Computed values

formula & system & functional & remark & result \\
\hline
otherwise clean Ge(001)-(2×1) surface & reaction PH* → P* + H* (decomposition of an adsorbed fragment; the group's H moves to a surface Ge atom that is bonded to its site) bridging neighbouring atoms of two dimers in one row (Ge and Ge), 2.56 nm² supercell & RPBE//r²SCAN+rVV10 & not checked against measurements; other bonds change too; the surface rearranged as it relaxed & net energy change on reaction, ΔE 0.22 eV \\
reaction Hf(N(CH3)2)CpN* → Hf(N(CH3)2)(Cp)* + N* on Hf/N-terminated HfN(100) & - & rev-vdW-DF2 & this method puts whole depositions too far uphill & Δ$_{r}$E for separately adsorbed species 2.30 eV \\
reaction CuCl* → Cu* + Cl* on Al-terminated θ-CuAl$_{2}$(001) precovered with 6.2 C$_{2}$H$_{5}$ per nm² & supercell area of 1.46 nm² & r²SCAN+rVV10//rev-vdW-DF2 & this method puts whole depositions too far uphill; the surface itself rearranges; the layer rearranges into a lower form than its reference; an adsorbed atom has sunk below the surface; the layer has a lower arrangement that the search missed & Δ$_{r}$E for separately adsorbed species -0.94 eV \\
the reaction H2O2* → 2 OH* on Mo(110) precovered with 10.7 O per nm² & 1.12 nm² cell & r²SCAN+rVV10//rev-vdW-DF2 & not checked against measurements; an adsorbed state may be short-lived; the layer has a lower arrangement that the search missed & Δ$_{r}$E for separately adsorbed species -5.52 eV \\
the reaction AlH2Cl* → AlH2* + Cl* on Al-terminated D023-ZrAl3(110) & - & optB88-vdW//rev-vdW-DF2 & this method puts whole depositions too far uphill & Δ$_{r}$E for separately adsorbed species 0.17 eV \\
decomposition of SiCl$_{3}$F* into SiCl$_{3}$* and F* over Ni/Si-terminated NiSi(010) (lattice constants ordered b < a < c) & - & r²SCAN+rVV10//rev-vdW-DF2 & not checked against measurements & Δ$_{r}$E for separately adsorbed species -1.22 eV \\
dissociation of adsorbed N$_{2}$O into adsorbed NO and N on PF$_{3}$-precovered Ru(0001) (2.9 PF$_{3}$ per nm²) & supercell area of 1.02 nm² & optB88-vdW//rev-vdW-DF2 & not checked against measurements & Δ$_{r}$E for separately adsorbed species -2.11 eV \\
Si-rich a-SiN:H with 13 at.% H (Si$_{52}$N$_{56}$H$_{16}$ model) & reaction Si-H + NH3 → Si-NH2 + H2 of one molecule with one Si-H bond, lowest among the bonds of this kind examined & r²SCAN+rVV10 & this method missed its lab check on reaction energies; the glass is a bond-switching model & E(reacted glass) + E(gas-phase by-product) − E(pristine glass) − E(gas-phase reactant) -0.86 eV \\
the reaction AlCl4* → AlCl3* + Cl* on Al/Cu-terminated η2-CuAl(001) (axes b < c < a) & - & rev-vdW-DF2 & this method puts whole depositions too far uphill & Δ$_{r}$E for separately adsorbed species -0.30 eV \\
elementary step CCHCH$_{2}$CHCCHCO* + * → CHCCHCH$_{2}$CHC* + CO* on Pt(111) & - & RPBE//rev-vdW-DF2 & not checked against measurements & Δ$_{r}$E for separately adsorbed species -0.31 eV \\
dissociation of adsorbed Al(dmap)Cl2 into adsorbed AlCl2 and adsorbed dmap on Al-terminated Ni2Al3(10-11) & dmap: 1-dimethylamino-2-propoxide & rev-vdW-DF2 & this method puts whole depositions too far uphill & Δ$_{r}$E for separately adsorbed species 0.08 eV \\
reaction Ti(NH2)Cp2* → TiCp2(NH)* + H* on N/Ti-terminated TiN(100) & - & RPBE//rev-vdW-DF2 & this method puts whole depositions too far uphill & Δ$_{r}$E for separately adsorbed species 0.36 eV \\